[DFT-PBEsol] CsZnAs in Cmcm: calculated energy gap = 0.36 eV
[LAK] YTiIrZn in F-43m: calculated energy gap = 0.00 eV
[r2SCAN+rVV10] W2TiMoS8 in P3m1: calculated energy gap = 0.00 eV
[DFT-HSE06] Na2Ga2OSe3 in C2, +0.5% strain applied along the [010] axis: calculated energy gap = 2.75 eV